First-principles data

crystal; space group; functional; result
Li4P2O8·4H2O; P21/c; DFT-r2SCAN; "mean Bader atomic volume of lithium 3.1 Å^3; mean Bader atomic volume of hydrogen 2.0 Å^3; mean Bader atomic volume of phosphorus 2.9 Å^3; mean Bader atomic volume of oxygen 17.1 Å^3"
Sn₄Pd₁₅Y; #123; DFT-r2SCAN; "mean Bader atomic volume of yttrium 13.1 Å^3; mean Bader atomic volume of palladium 16.6 Å^3; mean Bader atomic volume of tin 15.6 Å^3"
TiIrAu; C2/m; DFT-r2SCAN; "mean Bader atomic volume of titanium 9.2 Å^3; mean Bader atomic volume of iridium 18.4 Å^3; mean Bader atomic volume of gold 19.9 Å^3"
BiIn₂Y; #123; r2SCAN+rVV10; "mean Bader atomic volume of yttrium 17.7 Å^3; mean Bader atomic volume of indium 27.2 Å^3; mean Bader atomic volume of bismuth 33.0 Å^3"
Y₄N₃S; #166; DFT-r2SCAN; "mean Bader atomic volume of yttrium 13.6 Å^3; mean Bader atomic volume of nitrogen 16.7 Å^3; mean Bader atomic volume of sulfur 24.5 Å^3"
Cu2MgAlTe4; I-42m; r2SCAN+rVV10; "mean Bader atomic volume of copper 16.9 Å^3; mean Bader atomic volume of magnesium 7.5 Å^3; mean Bader atomic volume of aluminum 8.7 Å^3; mean Bader atomic volume of tellurium 43.4 Å^3"
Zn₅Ag₇Ca; #44; DFT-r2SCAN; "mean Bader atomic volume of calcium 14.0 Å^3; mean Bader atomic volume of silver 19.4 Å^3; mean Bader atomic volume of zinc 14.4 Å^3"
PtCo₃Sc₂; #194; DFT-r2SCAN; "mean Bader atomic volume of scandium 10.7 Å^3; mean Bader atomic volume of cobalt 14.5 Å^3; mean Bader atomic volume of platinum 23.0 Å^3"
Na3Sc3SnSe8; R-3m; r2SCAN+rVV10; "mean Bader atomic volume of sodium 9.3 Å^3; mean Bader atomic volume of scandium 10.7 Å^3; mean Bader atomic volume of tin 16.7 Å^3; mean Bader atomic volume of selenium 35.5 Å^3"
AgNi₂La₅; #140; DFT-r2SCAN; "mean Bader atomic volume of lanthanum 27.5 Å^3; mean Bader atomic volume of nickel 24.0 Å^3; mean Bader atomic volume of silver 34.6 Å^3"
AlY₂; #139; DFT-r2SCAN; "mean Bader atomic volume of yttrium 23.0 Å^3; mean Bader atomic volume of aluminum 32.9 Å^3"
RbP₁₅; #2; r2SCAN+rVV10; "mean Bader atomic volume of rubidium 28.3 Å^3; mean Bader atomic volume of phosphorus 23.2 Å^3"
Sn2ClF3; P213; DFT-r2SCAN; "mean Bader atomic volume of tin 24.3 Å^3; mean Bader atomic volume of chlorine 28.9 Å^3; mean Bader atomic volume of fluorine 14.2 Å^3"
Mo₂TiS₄; #12; DFT-r2SCAN; "mean Bader atomic volume of titanium 10.3 Å^3; mean Bader atomic volume of molybdenum 13.0 Å^3; mean Bader atomic volume of sulfur 20.4 Å^3"
Mn₅V₄Nb; #123; DFT-r2SCAN; "mean Bader atomic volume of niobium 17.3 Å^3; mean Bader atomic volume of vanadium 11.5 Å^3; mean Bader atomic volume of manganese 14.8 Å^3"
AcNaFr₂Br₆; #225; r2SCAN+rVV10; "mean Bader atomic volume of francium 48.1 Å^3; mean Bader atomic volume of sodium 8.8 Å^3; mean Bader atomic volume of actinium 24.5 Å^3; mean Bader atomic volume of bromine 44.0 Å^3"
K2MoBr6; I4/m; r2SCAN+U+rVV10; "mean Bader atomic volume of potassium 22.1 Å^3; mean Bader atomic volume of molybdenum 13.8 Å^3; mean Bader atomic volume of bromine 36.0 Å^3"
C₄H₁₀N₁₂O₂; #9; r2SCAN+rVV10; "mean Bader atomic volume of carbon 6.4 Å^3; mean Bader atomic volume of hydrogen 3.0 Å^3; mean Bader atomic volume of oxygen 13.6 Å^3; mean Bader atomic volume of nitrogen 13.8 Å^3"
La₂NaSbO₆; #148; DFT-r2SCAN; "mean Bader atomic volume of sodium 7.1 Å^3; mean Bader atomic volume of lanthanum 19.0 Å^3; mean Bader atomic volume of antimony 8.6 Å^3; mean Bader atomic volume of oxygen 14.0 Å^3"
GaNbF6; P312; DFT-r2SCAN; "mean Bader atomic volume of gallium 24.1 Å^3; mean Bader atomic volume of niobium 8.5 Å^3; mean Bader atomic volume of fluorine 16.9 Å^3"
Sr2BiAlS5; Cmc21; DFT-r2SCAN; "mean Bader atomic volume of strontium 18.9 Å^3; mean Bader atomic volume of bismuth 22.2 Å^3; mean Bader atomic volume of aluminum 5.4 Å^3; mean Bader atomic volume of sulfur 31.3 Å^3"
yttrium aluminum monoclinic (Y₄Al₂O₉); #14; DFT-r2SCAN; "mean Bader atomic volume of yttrium 12.7 Å^3; mean Bader atomic volume of aluminum 3.6 Å^3; mean Bader atomic volume of oxygen 16.2 Å^3"
Na2TlBiSe4; P2/m; r2SCAN+rVV10; "mean Bader atomic volume of sodium 9.7 Å^3; mean Bader atomic volume of thallium 21.5 Å^3; mean Bader atomic volume of bismuth 23.0 Å^3; mean Bader atomic volume of selenium 35.4 Å^3"
C₂₃H₄₀N₂O₅; #1; r2SCAN+rVV10; "mean Bader atomic volume of carbon 8.5 Å^3; mean Bader atomic volume of hydrogen 6.7 Å^3; mean Bader atomic volume of oxygen 16.5 Å^3; mean Bader atomic volume of nitrogen 13.6 Å^3"